r²SCAN run on Mo2RhIr5 [Amm2] finished: mean Bader basin volume (Mo) = 11.7 Å³, mean Bader basin volume (Rh) = 13.7 Å³, mean Bader basin volume (Ir) = 15.5 Å³
r²SCAN run on Mg6AgSn [P4/mmm] finished: field gradient Vzz (Ag) = -1.89 ×10²¹ V/m², field gradient's asymmetry (Ag) = 0.00, field gradient Vzz (Sn) = 7.45 ×10²¹ V/m², field gradient's asymmetry (Sn) = 0.00